First-principles data

We ran r²SCAN on Pb2RuTaO6 in P4/mmm (-2% biaxial strain in the (110) plane) and found that its (110) out-of-plane strain is 1.942 %.
We ran GGA-PBEsol on Sc4WMn5 in P4/mmm (spins ferromagnetic) (remark: doubtful) and found that its spin polarization near the Fermi level is -39.57 %.